Simulation summary

compound; space group; system; functional; remark; result
HfSn2S4Se2; P-3m1, trigonal; -; rVV10; -; lowest optical phonon frequency at Γ (imaginary shown as negative) 19.84 cm-1
YSc2Al2N5; Cm, monoclinic; -; MVS; -; conduction-band effective mass 0.34 mₑ
PdAgZnIn; F-43m, cubic; -; HSE12; -; theoretical band gap 0.00 eV
Cs2Cd2SnTe4; C2/m; -3% uniaxial strain along [100], other dimensions held; r2SCAN; -; "lowest optical phonon frequency at Γ (imaginary shown as negative) 27.48 cm-1; ⟨ε∞⟩ 7.188; directionally averaged long-wavelength refractive index 2.681"
CaSn2N2; R-3m, rhombohedral; -; LDA; without LO-TO splitting; maximum zone-center phonon frequency (no LO-TO splitting) 555 cm-1
Ba2TiTaO6; Fm-3m; -; PBEsol; -; volume 13.1 Å³ per atom
Mn5Si; Cmmm; at 8 GPa; PBEsol; -; total magnetic moment per atom 0.47 μ_B/atom
K4Pb2BiSb3; Cm, monoclinic; -; PET-MAD-S 1.6 (machine-learned potential); -; bulk elastic modulus 13 GPa
In4Al2AsPSb4; C2; at 1 GPa; MN12-SX; -; theoretical band gap 0.47 eV
ordered MgSn0.5Si0.5N2; I-42m, tetragonal; -; PBEsol; without LO-TO splitting; maximum zone-center phonon frequency (no LO-TO splitting) 772 cm-1
Pd2AuCu; P4/mmm, tetragonal; -; r2SCAN; -; "crystal density 13.28 g cm⁻³; mean nearest-neighbour (NN) spacing 2.738 Å; a 3.872 Å; lattice parameter c 3.949 Å; average distance from the Pd site to its 12 nearest neighbors 2.756 Å"
Rb4ZnAs2; R-3m; -; PET-MAD-S 1.6 (machine-learned potential); -; "Voigt–Reuss–Hill shear modulus 6.59 GPa; aggregate Young's modulus Y (VRH) 17.20 GPa; elastic tensor component C11 24.06 GPa; elastic tensor component C12 9.56 GPa; elastic tensor component C13 8.10 GPa; elastic tensor component C33 33.01 GPa"